Relaxed structures from a DFT study of F on C's site at the Si core of the Frank partial of vacancy type in SiC (P63mc)

They can include metastable forms and reference structures, such as a clean host or a free molecule. Learned potentials proposed many of the starting structures, and made any amorphous part.

The defect in the perfect supercell (C383FSi384, net moment 1 μB), relaxed in r2SCAN:
768
Lattice="15.992 -20.1532 0 15.992 20.1532 0 0 0 12.3107" pbc="T T T"
F 16.31 -19.027 0
Si 17.914 -17.486 -0.001
C 17.818 -15.631 0
Si 16.004 -15.061 0
C 10.658 -13.22 0
C 15.999 -13.182 0
C 21.322 -13.22 0
Si 14.215 -12.572 0
Si 19.549 -12.577 0
C 8.883 -10.699 0
C 14.214 -10.682 0
C 19.547 -10.685 0
Si 10.658 -10.07 0
Si 15.993 -10.062 0
Si 21.324 -10.069 0
C 10.66 -8.182 0
C 15.992 -8.175 0
C 21.324 -8.182 0
Si 7.109 -7.561 0
Si 12.437 -7.551 0
Si 23.1 -7.555 0
Si 17.769 -7.548 0
C 7.111 -5.667 0
C 12.437 -5.657 0
C 17.769 -5.655 0
C 23.1 -5.66 0
Si 5.335 -5.049 0
Si 10.66 -5.036 0
Si 15.991 -5.033 0
Si 21.323 -5.035 0
Si 26.652 -5.044 0
C 5.334 -3.159 0
C 26.652 -3.155 0
C 10.66 -3.148 0
C 15.991 -3.146 0
C 21.323 -3.147 0
Si 3.556 -2.541 0
Si 8.883 -2.519 0
Si 14.214 -2.516 0
Si 19.546 -2.516 0
Si 24.875 -2.52 0
C 30.202 -0.681 0
C 3.554 -0.642 0
C 8.882 -0.624 0
C 14.213 -0.622 0
C 19.545 -0.623 0
C 24.875 -0.626 0
Si 5.331 -0.002 0
Si 10.659 0 0
Si 15.991 0 0
Si 21.322 0 0
Si 26.651 0 0
C 5.334 1.887 0
C 10.659 1.888 0
C 15.99 1.888 0
C 21.32 1.888 0
C 26.631 1.888 0
Si 7.108 2.52 0
Si 12.436 2.518 0
Si 17.767 2.518 0
Si 23.096 2.519 0
Si 28.401 2.519 0
C 7.108 4.415 0
C 12.436 4.412 0
C 17.768 4.412 0
C 23.099 4.414 0
C 28.426 4.422 0
Si 5.331 5.043 0
Si 10.659 5.036 0
Si 15.991 5.034 0
Si 21.322 5.035 0
Si 26.649 5.043 0
C 10.66 6.924 0
C 15.991 6.922 0
C 21.323 6.924 0
Si 8.883 7.557 0
Si 14.214 7.551 0
Si 19.546 7.552 0
Si 24.874 7.559 0
C 14.214 9.445 0
C 19.546 9.445 0
C 8.883 9.451 0
Si 10.659 10.072 0
Si 15.992 10.065 0
Si 21.324 10.068 0
C 10.66 11.96 0
C 15.992 11.952 0
C 21.326 11.955 0
Si 12.436 12.585 0
Si 17.77 12.578 0
C 12.436 14.479 0
C 17.772 14.471 0
Si 15.992 15.083 0
C 15.996 16.979 0
Si 14.186 17.575 0
Si 16.035 19.69 0
Si 15.026 -17.512 1.373
C 15.096 -15.653 1.54
Si 13.315 -15.082 1.536
C 13.319 -13.2 1.537
C 18.665 -13.19 1.549
Si 11.544 -12.582 1.538
Si 16.885 -12.568 1.543
C 11.546 -10.69 1.539
C 16.882 -10.679 1.541
C 22.211 -10.696 1.539
Si 7.996 -10.078 1.54
Si 13.325 -10.066 1.54
Si 18.66 -10.063 1.541
C 7.996 -8.189 1.54
C 13.325 -8.179 1.54
C 18.659 -8.177 1.54
C 23.988 -8.188 1.539
Si 9.773 -7.555 1.54
Si 20.436 -7.55 1.539
Si 25.764 -7.56 1.539
Si 15.103 -7.548 1.54
C 9.773 -5.661 1.54
C 15.103 -5.655 1.539
C 20.435 -5.657 1.539
C 25.765 -5.665 1.539
Si 7.997 -5.04 1.539
Si 13.325 -5.034 1.539
Si 18.657 -5.033 1.539
Si 23.988 -5.038 1.539
C 2.686 -3.193 1.543
C 7.995 -3.151 1.539
C 23.988 -3.15 1.539
C 29.311 -3.175 1.546
C 13.325 -3.147 1.539
C 18.657 -3.146 1.539
Si 6.219 -2.522 1.54
Si 11.548 -2.517 1.539
Si 16.88 -2.516 1.539
Si 22.211 -2.518 1.539
Si 27.538 -2.524 1.54
C 6.217 -0.627 1.539
C 11.547 -0.623 1.539
C 16.88 -0.622 1.539
C 22.21 -0.624 1.539
C 27.545 -0.628 1.536
Si 2.666 -0.018 1.534
Si 7.994 0 1.539
Si 13.325 0 1.539
Si 18.657 0 1.539
Si 23.987 0 1.539
Si 29.323 -0.003 1.54
C 2.674 1.885 1.533
C 7.995 1.888 1.54
C 13.325 1.888 1.539
C 18.656 1.888 1.539
C 23.981 1.888 1.541
C 29.288 1.884 1.53
Si 4.448 2.521 1.54
Si 9.771 2.519 1.539
Si 15.102 2.518 1.539
Si 20.433 2.518 1.539
Si 25.756 2.52 1.541
C 4.45 4.42 1.544
C 9.771 4.413 1.539
C 15.102 4.412 1.539
C 20.434 4.412 1.539
C 25.762 4.416 1.539
Si 7.995 5.038 1.539
Si 13.325 5.034 1.539
Si 18.657 5.034 1.539
Si 23.987 5.038 1.539
C 7.995 6.927 1.539
C 13.325 6.922 1.539
C 18.657 6.922 1.539
C 23.987 6.927 1.539
Si 6.219 7.562 1.54
Si 11.548 7.553 1.539
Si 16.88 7.551 1.539
Si 22.211 7.555 1.54
C 11.548 9.448 1.539
C 16.881 9.444 1.539
C 22.211 9.448 1.54
Si 7.995 10.077 1.539
Si 13.325 10.067 1.539
Si 18.658 10.066 1.539
C 13.325 11.955 1.54
C 18.659 11.954 1.54
Si 15.102 12.579 1.54
Si 20.439 12.582 1.539
C 15.102 14.472 1.541
C 20.443 14.473 1.539
Si 13.322 15.092 1.543
Si 18.669 15.082 1.541
Si 18.682 -15.068 1.55
C 0.919 -0.753 1.582
Si 16.906 17.541 1.581
C 15.974 -18.256 2.957
Si 17.752 -17.625 3.046
Si 15.985 20.148 3.049
C 17.769 -15.725 3.066
Si 15.995 -15.089 3.079
C 10.661 -13.223 3.077
C 15.996 -13.203 3.081
C 21.324 -13.22 3.08
Si 14.215 -12.582 3.078
Si 19.55 -12.576 3.086
C 8.884 -10.7 3.078
C 14.215 -10.689 3.078
C 19.549 -10.685 3.082
Si 10.66 -10.072 3.079
Si 15.992 -10.064 3.08
Si 21.325 -10.069 3.079
C 10.66 -8.184 3.079
C 15.991 -8.177 3.079
C 21.324 -8.182 3.078
Si 7.108 -7.56 3.079
Si 12.437 -7.552 3.079
Si 23.1 -7.555 3.078
Si 17.769 -7.549 3.078
C 7.109 -5.665 3.079
C 12.437 -5.658 3.078
C 17.768 -5.655 3.078
C 23.1 -5.66 3.078
Si 5.333 -5.045 3.079
Si 10.66 -5.036 3.078
Si 15.991 -5.033 3.078
Si 21.323 -5.035 3.078
Si 26.652 -5.043 3.079
C 5.333 -3.155 3.079
C 26.652 -3.154 3.079
C 10.66 -3.148 3.078
C 15.991 -3.146 3.078
C 21.323 -3.147 3.078
Si 3.558 -2.527 3.081
Si 8.883 -2.519 3.078
Si 14.214 -2.516 3.078
Si 19.546 -2.516 3.078
Si 24.876 -2.519 3.078
C 3.553 -0.627 3.076
C 8.882 -0.624 3.078
C 14.214 -0.622 3.078
C 19.546 -0.623 3.078
C 24.878 -0.625 3.077
C 30.206 -0.637 3.072
Si 5.33 0 3.078
Si 10.659 0 3.078
Si 15.991 0 3.078
Si 21.322 0 3.078
Si 26.654 0.001 3.076
C 5.332 1.889 3.082
C 10.659 1.888 3.078
C 15.99 1.888 3.078
C 21.321 1.888 3.079
C 26.646 1.889 3.079
Si 7.107 2.52 3.08
Si 12.436 2.518 3.078
Si 17.767 2.518 3.078
Si 23.097 2.519 3.079
Si 28.425 2.519 3.073
C 7.109 4.416 3.079
C 12.436 4.412 3.078
C 17.768 4.412 3.078
C 23.099 4.413 3.079
C 28.43 4.418 3.073
Si 5.334 5.043 3.081
Si 10.659 5.036 3.078
Si 15.991 5.034 3.078
Si 21.322 5.035 3.078
Si 26.653 5.04 3.077
C 10.66 6.924 3.078
C 15.991 6.921 3.078
C 21.323 6.923 3.078
Si 8.883 7.557 3.078
Si 14.214 7.552 3.078
Si 19.546 7.552 3.078
Si 24.876 7.558 3.078
C 14.214 9.445 3.078
C 19.547 9.446 3.079
C 8.883 9.451 3.078
Si 10.66 10.072 3.078
Si 15.992 10.066 3.078
Si 21.324 10.07 3.079
C 10.66 11.96 3.078
C 15.992 11.953 3.079
C 21.324 11.958 3.08
Si 12.436 12.586 3.08
Si 17.77 12.581 3.08
C 12.435 14.479 3.081
C 17.77 14.474 3.08
Si 15.988 15.083 3.088
C 15.984 16.961 3.095
Si 14.214 17.619 3.078
Si 15.104 -17.634 4.571
C 15.108 -15.737 4.608
Si 13.329 -15.113 4.612
Si 18.655 -15.11 4.614
C 13.328 -13.223 4.615
C 18.658 -13.218 4.617
Si 11.551 -12.593 4.616
Si 16.882 -12.583 4.62
C 11.55 -10.697 4.616
C 16.882 -10.689 4.619
C 22.212 -10.697 4.617
Si 7.996 -10.078 4.617
Si 13.326 -10.071 4.617
Si 18.658 -10.066 4.619
C 7.996 -8.189 4.617
C 13.326 -8.182 4.617
C 18.657 -8.179 4.618
C 23.988 -8.187 4.617
Si 9.772 -7.555 4.617
Si 20.434 -7.551 4.617
Si 25.764 -7.559 4.617
Si 15.102 -7.549 4.617
C 9.772 -5.661 4.617
C 15.102 -5.656 4.617
C 20.434 -5.658 4.617
C 25.764 -5.664 4.617
Si 7.996 -5.039 4.617
Si 13.325 -5.034 4.617
Si 18.657 -5.034 4.617
Si 23.988 -5.038 4.617
C 2.662 -3.154 4.617
C 7.995 -3.15 4.617
C 29.317 -3.158 4.617
C 13.325 -3.147 4.617
C 18.657 -3.146 4.617
C 23.988 -3.149 4.617
Si 6.218 -2.52 4.618
Si 11.548 -2.517 4.617
Si 16.88 -2.516 4.617
Si 22.211 -2.517 4.617
Si 27.541 -2.521 4.617
C 0.876 -0.618 4.607
C 6.215 -0.625 4.618
C 11.548 -0.623 4.617
C 16.88 -0.622 4.617
C 22.212 -0.623 4.617
C 27.543 -0.626 4.615
Si 2.655 0.004 4.611
Si 7.992 0 4.618
Si 13.325 0 4.617
Si 18.657 0 4.617
Si 23.989 0 4.617
Si 29.319 -0.002 4.613
C 2.646 1.894 4.604
C 7.993 1.888 4.619
C 13.325 1.888 4.617
C 18.656 1.888 4.617
C 23.987 1.888 4.618
C 29.321 1.887 4.608
Si 4.431 2.522 4.612
Si 9.77 2.519 4.618
Si 15.102 2.518 4.617
Si 20.433 2.518 4.617
Si 25.765 2.519 4.618
C 4.439 4.418 4.616
C 9.772 4.413 4.617
C 15.102 4.412 4.617
C 20.434 4.412 4.617
C 25.766 4.415 4.617
Si 7.995 5.038 4.618
Si 13.325 5.035 4.617
Si 18.657 5.034 4.617
Si 23.989 5.037 4.617
C 7.996 6.927 4.617
C 13.325 6.922 4.617
C 18.657 6.922 4.617
C 23.988 6.926 4.617
Si 6.22 7.561 4.618
Si 11.549 7.554 4.617
Si 16.88 7.551 4.617
Si 22.212 7.555 4.617
C 11.548 9.448 4.617
C 16.881 9.444 4.617
C 22.212 9.449 4.617
Si 7.996 10.077 4.617
Si 13.325 10.068 4.617
Si 18.658 10.068 4.617
C 13.325 11.955 4.618
C 18.658 11.956 4.618
Si 15.101 12.581 4.62
Si 20.434 12.59 4.617
C 15.099 14.472 4.623
C 20.433 14.486 4.617
Si 13.325 15.105 4.619
Si 18.656 15.108 4.617
Si 16.876 17.631 4.617
Si 15.986 -20.149 6.155
C 15.984 -18.261 6.155
Si 17.761 -17.632 6.155
C 17.768 -15.735 6.155
Si 15.992 -15.117 6.155
C 10.663 -13.226 6.155
C 15.992 -13.223 6.155
C 21.323 -13.223 6.155
Si 14.216 -12.592 6.155
Si 19.546 -12.59 6.155
C 8.885 -10.701 6.155
C 14.216 -10.695 6.155
C 19.547 -10.694 6.155
Si 10.662 -10.075 6.155
Si 15.992 -10.067 6.155
Si 21.323 -10.072 6.155
C 10.661 -8.186 6.155
C 15.991 -8.179 6.155
C 21.323 -8.184 6.155
Si 7.107 -7.559 6.155
Si 12.437 -7.553 6.155
Si 23.099 -7.555 6.155
Si 17.768 -7.549 6.155
C 7.106 -5.663 6.155
C 12.437 -5.658 6.155
C 17.768 -5.656 6.155
C 23.099 -5.661 6.155
Si 5.329 -5.041 6.155
Si 10.661 -5.036 6.155
Si 15.991 -5.033 6.155
Si 21.323 -5.035 6.155
Si 26.652 -5.041 6.155
C 5.327 -3.151 6.155
C 26.653 -3.152 6.155
C 10.66 -3.148 6.155
C 15.991 -3.146 6.155
C 21.323 -3.147 6.155
Si 3.55 -2.518 6.155
Si 8.884 -2.518 6.155
Si 14.214 -2.516 6.155
Si 19.546 -2.516 6.155
Si 24.877 -2.518 6.155
C 3.543 -0.621 6.155
C 8.882 -0.624 6.155
C 14.214 -0.622 6.155
C 19.546 -0.622 6.155
C 24.879 -0.624 6.155
C 30.204 -0.627 6.155
Si 5.322 0.001 6.155
Si 10.659 0 6.155
Si 15.991 0 6.155
Si 21.323 0 6.155
Si 26.656 0 6.155
C 5.318 1.89 6.155
C 10.66 1.888 6.155
C 15.99 1.888 6.155
C 21.321 1.888 6.155
C 26.659 1.889 6.155
Si 7.1 2.52 6.155
Si 12.437 2.518 6.155
Si 17.767 2.518 6.155
Si 23.098 2.519 6.155
Si 28.44 2.519 6.155
C 7.104 4.415 6.155
C 12.437 4.412 6.155
C 17.768 4.412 6.155
C 23.1 4.413 6.155
C 28.436 4.415 6.155
Si 5.327 5.04 6.155
Si 10.66 5.036 6.155
Si 15.991 5.034 6.155
Si 21.323 5.035 6.155
Si 26.657 5.038 6.155
C 10.661 6.924 6.155
C 15.991 6.921 6.155
C 21.323 6.923 6.155
Si 8.884 7.557 6.155
Si 14.214 7.552 6.155
Si 19.546 7.552 6.155
Si 24.878 7.557 6.155
C 14.215 9.445 6.155
C 19.547 9.446 6.155
C 8.884 9.452 6.155
Si 10.661 10.073 6.155
Si 15.992 10.066 6.155
Si 21.323 10.072 6.155
C 10.66 11.961 6.155
C 15.993 11.952 6.155
C 21.323 11.961 6.155
Si 12.436 12.588 6.155
Si 17.768 12.587 6.155
C 12.435 14.484 6.155
C 17.767 14.484 6.155
Si 15.99 15.106 6.155
C 15.99 16.999 6.155
Si 14.213 17.631 6.155
Si 15.104 -17.634 7.74
C 15.108 -15.737 7.703
Si 13.329 -15.113 7.698
Si 18.655 -15.11 7.697
C 13.328 -13.223 7.696
C 18.658 -13.218 7.693
Si 11.551 -12.593 7.695
Si 16.882 -12.583 7.691
C 11.55 -10.697 7.695
C 16.882 -10.689 7.692
C 22.212 -10.697 7.693
Si 7.996 -10.078 7.694
Si 13.326 -10.071 7.694
Si 18.658 -10.066 7.692
C 7.996 -8.189 7.693
C 13.326 -8.182 7.694
C 18.657 -8.179 7.693
C 23.988 -8.187 7.694
Si 9.772 -7.555 7.693
Si 20.434 -7.551 7.694
Si 25.764 -7.559 7.694
Si 15.102 -7.549 7.694
C 9.772 -5.661 7.694
C 15.102 -5.656 7.694
C 20.434 -5.658 7.694
C 25.764 -5.664 7.694
Si 7.996 -5.039 7.693
Si 13.325 -5.034 7.694
Si 18.657 -5.034 7.694
Si 23.988 -5.038 7.694
C 2.662 -3.154 7.694
C 7.995 -3.15 7.693
C 29.317 -3.158 7.693
C 13.325 -3.147 7.694
C 18.657 -3.146 7.694
C 23.988 -3.149 7.694
Si 6.218 -2.52 7.693
Si 11.548 -2.517 7.694
Si 16.88 -2.516 7.694
Si 22.211 -2.517 7.694
Si 27.541 -2.521 7.694
C 0.876 -0.618 7.704
C 6.215 -0.625 7.693
C 11.548 -0.623 7.694
C 16.88 -0.622 7.694
C 22.212 -0.623 7.694
C 27.543 -0.626 7.696
Si 2.655 0.004 7.699
Si 7.992 0 7.693
Si 13.325 0 7.694
Si 18.657 0 7.694
Si 23.989 0 7.694
Si 29.32 -0.003 7.698
C 2.647 1.894 7.707
C 7.993 1.888 7.692
C 13.325 1.888 7.694
C 18.656 1.888 7.694
C 23.987 1.888 7.693
C 29.321 1.887 7.703
Si 4.431 2.522 7.698
Si 9.77 2.519 7.693
Si 15.102 2.518 7.694
Si 20.433 2.518 7.694
Si 25.765 2.519 7.693
C 4.439 4.418 7.695
C 9.772 4.413 7.693
C 15.102 4.412 7.694
C 20.434 4.412 7.694
C 25.766 4.415 7.694
Si 7.995 5.038 7.693
Si 13.325 5.035 7.694
Si 18.657 5.034 7.694
Si 23.989 5.037 7.694
C 7.996 6.927 7.693
C 13.325 6.922 7.694
C 18.657 6.922 7.694
C 23.989 6.926 7.694
Si 6.22 7.561 7.693
Si 11.549 7.554 7.694
Si 16.88 7.551 7.694
Si 22.212 7.555 7.694
C 11.548 9.448 7.694
C 16.881 9.444 7.694
C 22.212 9.449 7.693
Si 7.996 10.077 7.694
Si 13.325 10.068 7.694
Si 18.658 10.068 7.693
C 13.325 11.955 7.693
C 18.658 11.956 7.693
Si 15.101 12.581 7.691
Si 20.434 12.59 7.694
C 15.099 14.472 7.688
C 20.433 14.486 7.694
Si 13.325 15.105 7.692
Si 18.656 15.108 7.694
Si 16.876 17.631 7.693
C 17.769 -15.725 9.245
Si 15.995 -15.089 9.232
C 10.661 -13.223 9.234
C 15.996 -13.203 9.23
C 21.324 -13.22 9.231
Si 14.215 -12.582 9.233
Si 19.55 -12.576 9.225
C 8.884 -10.7 9.232
C 14.215 -10.689 9.233
C 19.549 -10.685 9.229
Si 10.66 -10.072 9.232
Si 15.992 -10.065 9.231
Si 21.325 -10.069 9.231
C 10.66 -8.184 9.232
C 15.991 -8.177 9.232
C 21.324 -8.182 9.233
Si 7.108 -7.56 9.232
Si 12.437 -7.552 9.232
Si 23.1 -7.555 9.233
Si 17.769 -7.549 9.232
C 7.109 -5.665 9.232
C 12.437 -5.658 9.232
C 17.768 -5.655 9.233
C 23.1 -5.66 9.233
Si 5.333 -5.045 9.232
Si 10.66 -5.036 9.232
Si 15.991 -5.033 9.233
Si 21.323 -5.035 9.233
Si 26.652 -5.043 9.232
C 5.333 -3.155 9.232
C 26.652 -3.153 9.232
C 10.66 -3.148 9.233
C 15.991 -3.146 9.233
C 21.323 -3.147 9.233
Si 3.558 -2.527 9.23
Si 8.883 -2.519 9.232
Si 14.214 -2.516 9.233
Si 19.546 -2.516 9.233
Si 24.876 -2.519 9.233
C 3.553 -0.627 9.234
C 8.882 -0.624 9.232
C 14.214 -0.622 9.233
C 19.546 -0.623 9.233
C 24.878 -0.625 9.234
C 30.206 -0.637 9.239
Si 5.33 0 9.232
Si 10.659 0 9.233
Si 15.991 0 9.233
Si 21.322 0 9.233
Si 26.655 0.001 9.235
C 5.333 1.889 9.229
C 10.659 1.888 9.232
C 15.99 1.888 9.233
C 21.321 1.888 9.232
C 26.647 1.889 9.232
Si 7.107 2.52 9.23
Si 12.436 2.518 9.233
Si 17.767 2.518 9.233
Si 23.097 2.519 9.232
Si 28.426 2.519 9.238
C 7.109 4.416 9.231
C 12.436 4.412 9.233
C 17.768 4.412 9.233
C 23.099 4.413 9.232
C 28.43 4.418 9.238
Si 5.334 5.043 9.23
Si 10.659 5.036 9.233
Si 15.991 5.034 9.233
Si 21.322 5.035 9.232
Si 26.653 5.04 9.234
C 10.66 6.924 9.233
C 15.991 6.921 9.233
C 21.323 6.923 9.232
Si 8.883 7.557 9.233
Si 14.214 7.552 9.233
Si 19.546 7.552 9.233
Si 24.876 7.558 9.233
C 14.214 9.445 9.233
C 19.547 9.446 9.232
C 8.883 9.451 9.233
Si 10.66 10.072 9.233
Si 15.992 10.066 9.232
Si 21.324 10.07 9.232
C 10.66 11.96 9.233
C 15.992 11.953 9.232
C 21.324 11.958 9.231
Si 12.436 12.586 9.231
Si 17.77 12.581 9.231
C 12.435 14.479 9.229
C 17.77 14.474 9.231
Si 15.988 15.083 9.223
C 15.984 16.961 9.216
Si 14.214 17.619 9.232
Si 17.752 -17.625 9.265
Si 15.985 20.148 9.261
C 15.974 -18.256 9.354
C 0.919 -0.753 10.729
Si 16.906 17.541 10.73
C 15.096 -15.653 10.771
Si 13.315 -15.082 10.775
Si 18.682 -15.068 10.76
C 13.319 -13.2 10.774
C 18.665 -13.19 10.761
Si 11.544 -12.582 10.773
Si 16.885 -12.568 10.767
C 11.546 -10.69 10.772
C 16.882 -10.679 10.77
C 22.211 -10.696 10.771
Si 7.996 -10.078 10.771
Si 13.325 -10.066 10.771
Si 18.66 -10.063 10.77
C 7.996 -8.189 10.771
C 13.325 -8.179 10.771
C 18.659 -8.177 10.771
C 23.988 -8.188 10.772
Si 9.773 -7.555 10.771
Si 20.436 -7.55 10.772
Si 25.764 -7.56 10.772
Si 15.103 -7.548 10.771
C 9.773 -5.661 10.771
C 15.103 -5.655 10.772
C 20.435 -5.657 10.772
C 25.765 -5.665 10.771
Si 7.997 -5.04 10.771
Si 13.325 -5.034 10.772
Si 18.657 -5.033 10.772
Si 23.988 -5.038 10.772
C 2.686 -3.193 10.768
C 7.995 -3.151 10.772
C 23.988 -3.15 10.772
C 29.311 -3.175 10.765
C 13.325 -3.147 10.772
C 18.657 -3.146 10.772
Si 6.219 -2.522 10.771
Si 11.548 -2.517 10.772
Si 16.88 -2.516 10.772
Si 22.211 -2.518 10.772
Si 27.538 -2.524 10.771
C 6.217 -0.627 10.771
C 11.547 -0.623 10.772
C 16.88 -0.622 10.772
C 22.21 -0.624 10.772
C 27.545 -0.628 10.775
Si 2.666 -0.018 10.777
Si 7.994 0 10.771
Si 13.325 0 10.772
Si 18.657 0 10.772
Si 23.987 0 10.772
Si 29.323 -0.003 10.771
C 2.675 1.885 10.777
C 7.995 1.888 10.771
C 13.325 1.888 10.772
C 18.656 1.888 10.772
C 23.982 1.888 10.77
C 29.289 1.884 10.781
Si 4.449 2.521 10.77
Si 9.771 2.519 10.771
Si 15.102 2.518 10.772
Si 20.433 2.518 10.771
Si 25.756 2.52 10.77
C 4.45 4.419 10.767
C 9.772 4.413 10.772
C 15.102 4.412 10.772
C 20.434 4.412 10.772
C 25.762 4.416 10.772
Si 7.995 5.038 10.771
Si 13.325 5.034 10.772
Si 18.657 5.034 10.772
Si 23.987 5.038 10.772
C 7.995 6.927 10.772
C 13.325 6.922 10.772
C 18.657 6.922 10.772
C 23.987 6.927 10.771
Si 6.219 7.562 10.771
Si 11.548 7.553 10.772
Si 16.88 7.551 10.772
Si 22.211 7.555 10.771
C 11.548 9.448 10.772
C 16.881 9.444 10.772
C 22.211 9.448 10.771
Si 7.995 10.077 10.772
Si 13.325 10.067 10.772
Si 18.658 10.066 10.771
C 13.325 11.955 10.771
C 18.659 11.954 10.771
Si 15.102 12.579 10.771
Si 20.439 12.582 10.771
C 15.102 14.472 10.77
C 20.443 14.473 10.771
Si 13.322 15.092 10.768
Si 18.669 15.082 10.77
Si 15.027 -17.512 10.938
